Compound & System & Theory & Remark & Result \\
\hline
dissociation of adsorbed SiH$_3$I into adsorbed SiH$_2$I and adsorbed H on the Si-terminated (021) surface of C49-TiSi$_2$ (indexed with a < c < b) & - & RPBE//rev-vdW-DF2 & it probably has a faster way to split; further bonds break past the saddle & E$_a$,app (from the gas-phase reactant) 0.39 eV \\
the reaction SiI3OC(CH3)(CHC(CH3)(O))* → acac* + SiI3* on Si-terminated PtSi(011) (axes b < a < c) & acac: acetylacetonate & rev-vdW-DF2 & this method missed its lab check; only an estimate, as no saddle converged & E$_a$,app (from the gas-phase reactant) -1.61 eV \\
surface reaction Rh(CH$_2$CHCH$_2$)$_3$_ads → Rh(CH$_2$CHCH$_2$)$_2$(CH$_2$CHCH)_ads + H_ads on Rh(111) with 5.1 × 10¹⁴ cm⁻² of preadsorbed H & lateral cell area: 1.57 nm² & rev-vdW-DF2 & this method missed its lab check on clean surfaces' barriers; any barrier to entering the layer is left out & E$_a$,app (from the gas-phase reactant) -0.70 eV \\
N$_2$O(ads) → N$_2$(ads) + O(ads) on the Ir(111) surface & - & RPBE//rev-vdW-DF2 & - & E$_a$,app (from the gas-phase reactant) 0.29 eV \\
MoO$_2$Br$_2$(ads) → MoOBr$_2$(ads) + O(ads) on Mo(110) at a B precoverage of 23.2 nm⁻² & lateral cell area: 1.12 nm² & rev-vdW-DF2 & this method missed its lab check on clean surfaces' barriers & E$_a$,app (from the gas-phase reactant) -1.67 eV; ΔE$_{TS}$ relative to the clean surface (gas-phase reference for both) 3.41 eV \\
HCOOH* → HCOO* + H* on EtCp-precovered Ru(0001) (1.3 EtCp/nm²) & lateral cell area: 1.59 nm² & rev-vdW-DF2 & this method missed its lab check on clean surfaces' barriers; any barrier to entering the layer is left out & E$_a$,app (from the gas-phase reactant) -0.60 eV \\
dissociation of adsorbed CH$_3$N(CH$_3$)CHCH$_2$ into adsorbed CH$_3$N(CH$_3$)CCH$_2$ and H on the Al/Ni-terminated NiAl(110) surface & - & RPBE//rev-vdW-DF2 & - & E$_a$,app (from the gas-phase reactant) 1.41 eV \\
the reaction H2O* → OH* + H* on Si-terminated tetragonal MoSi2(112) precovered with 7.3 O per nm² & 1.24 nm² cell & r2SCAN+rVV10//rev-vdW-DF2 & the same calculation in rev-vdW-DF2 missed its lab check on clean surfaces' barriers; the layer has a lower arrangement that the search missed; the barrier may be too high, as the path starts above the reactants' lowest state; the surface itself rearranges; counts from the reactant's rearranged layer; the top may be too high, as its layer is in a higher form than the reactant's; may include a further rebuilding of the surface; any barrier to entering the layer is left out & E$_a$,app (from the gas-phase reactant) 0.17 eV \\
reaction Cu(hfac)2* → Cu(CF3C(O)CC(CF3)O)(hfac)* + H* on Al-terminated θ-CuAl2(001) precovered with 3.8 C2H5 per nm² & 1.83 nm² cell, hfac: hexafluoroacetylacetonate & optB88-vdW//rev-vdW-DF2 & the same calculation in rev-vdW-DF2 missed its lab check on clean surfaces' barriers; the barrier may be too high, as the path starts above the reactants' lowest state; the layer rearranges into a higher form than its reference, and a lower one may exist & E$_a$,app (from the gas-phase reactant) -2.43 eV \\
CH$_3$CHCH$_2$(ads) → CH$_3$CHCH(ads) + H(ads) on the Cu(111) surface & - & RPBE//rev-vdW-DF2 & - & E$_a$,app (from the gas-phase reactant) 1.78 eV \\
CH$_3$F* dissociation to CH$_3$* + F* over the Ru/Si-terminated CsCl-type RuSi(110) slab & - & RPBE//rev-vdW-DF2 & - & E$_a$,app (from the gas-phase reactant) 1.23 eV \\